When Pd₈ZnAl₂ intermetallic (C2/m) is calculated with r²SCAN, the enthalpy of formation is -0.58 eV atom⁻¹.